Computed values

According to PBEsol ΔSCF on r²SCAN+rVV10 geometries, a Cl atom (in AlCl2; bonded to Al; one of 2 alike) of reacted AlMeCl2 (split into AlCl2 (on Co) and CH3 (on Si)) on adsorbate-free CoSi₂(111) cut to expose an intact Si-Co-Si sandwich layer (adsorption density 0.91 nm⁻²) (remark: its lab check passed, but had no case like this; other products may be lower) has a core-level Cl 2p3/2 binding energy (from the Fermi level, calibrated to one measured line) of 198.35 eV.
According to rev-vdW-DF2, the reaction NiCl2* → NiCl* + Cl* on Ni-terminated δ-Ni2Si(100) (axes b < a < c) precovered with 13.4 Si per nm² (1.05 nm² cell) (remark: the saddle is mainly another motion than the bond's breaking) has a Ni-Cl distance in the transition state (breaking bond) of 2.23 Å, a magnitude of the transition state's imaginary frequency (rigid slab) of 48 cm-1, a net Bader charge on the adsorbate in the transition state of -1.42 e and a zero-point correction to the forward barrier of 0.00 eV.
According to HSE06 ΔSCF on r²SCAN geometries, B on In's site next to interstitial H in zinc-blende InP (F-43m) (charge -1, atom: P with 1 B at 2.05 Å and 3 In at 2.57 to 2.60 Å, 2.0 Å from the defect) (remark: such values missed their lab check, which had only other elements; one k-point can split like atoms by about 0.3 eV) has a core-level P 2p binding-energy shift (relative to the perfect crystal) of -0.02 eV.
At the B2GP-PLYP-D3(BJ)//ωB97X-D3(BJ) level, the gas-phase dissociation WF5(NiPr2) → WF4(NiPr2) + F (remark: not checked against measurements) shows a bond dissociation energy at 0 K of 4.49 eV.
At the r²SCAN on r²SCAN+rVV10 geometries level, a C atom (in C4H12NSi; bonded to 3 H and C; one of 2 alike) of the adsorbed product of the step O-H* + SiH2(NEt2)2 → O-SiH2(NEt2)* + HNEt2 on chlorinated α-Al₂O₃(0001) surface holding 5.1 bridging OH and 5.1 terminal Cl per nm² (adsorption density 0.73 nm⁻²) (remark: the product may have lower forms) shows a Bader charge of C (ground state) of 0.07 e, a Bader charge of C (with the core hole, counting its charge) of -1.09 e, an adsorbate's gain of Bader electrons with the core hole (which overstates the charge transfer) of 0.12 and a range of the initial-state C 1s shifts over the like atoms (highest less lowest) of 0.19 eV.
At the r²SCAN level, Al at the Ge position adjacent to a H interstitial in hexagonal germanium dioxide (charge 0, C1 symmetry, local vibrational mode: the 2nd highest of 6, a bend or wag of H across its bond to O) shows an isotope shift of the harmonic wavenumber (¹⁸O in place of ¹⁶O at an O 0.98 Å from the defect's H) of -5.2 cm-1.
At the LAK ΔSCF on r²SCAN geometries level, an O atom (of a hydroxyl; neighbours Zn at 1.96 Å (which has 5 O), Zn at 2.03 Å (4 O), In at 2.56 Å (4 O); H at 0.974 Å; 0.97 Å from the defect) at interstitial H (charge -1; as a hydroxyl; nearest metals Zn at 2.4 Å, Zn at 2.4 Å, Zn at 2.4 Å, Ga at 2.6 Å and In at 2.7 Å) in amorphous indium gallium zinc oxide with an atomic ratio of In:Ga:Zn = 1:3:2 (remark: a learned potential made the glass; metals trap two of the electrons, and in HSE06 such forms are almost never as stable as charge +1; includes a lasting rearrangement of the glass; without the cell's charged background, about 0.2 eV higher per unit of positive charge) shows a core-level O 1s binding-energy shift (relative to its element's mean in the defect-free film) of 0.53 eV.
At the r²SCAN level, Mg segregated at the Σ5 (310)[001] symmetric tilt grain boundary in fcc Ir (solute swapped for an Ir atom 2.9 Å from the plane of the boundary, one per 0.94 nm² of boundary area) (remark: this method missed its lab check) shows a segregation energy from a substitutional site in bulk Ir (negative if bound) of 0.09 eV.